Simulation summary

formula & symmetry & case & functional & effective mass of electrons [mₑ] \\
\hline
rhombohedral Na$_{6}$InAuS$_{4}$ & R$\bar{3}$ & - & DFT (PBEsol) & 0.82 \\
trigonal Mg$_{6}$SeTe$_{5}$ & P3m1 & - & DFT-LDA & 0.19 \\
rhombohedral Y$_{2}$InAl$_{2}$N$_{5}$ & R3m & - & DFT (PBEsol) & 0.37 \\
Hf2GeSiO8 & Cmm2 & +1.8% shear strain between [001] and [100] & r2SCAN meta-GGA & 0.76 \\
In3AlO6 & R3 & - & DFT (PBE) & 0.20 \\
Ge3N4 & Fd-3m & on the lattice of Si3N4 & GLLB-SC & 0.38 \\
monoclinic PbZnS$_{2}$ & Cm & (010) biaxial strain, ε = +1.5% & DFT (PBEsol) & 0.21 \\
hexagonal RbMgBO$_{3}$ & P6$_{3}$/mmc & - & DFT-LDA & 0.41 \\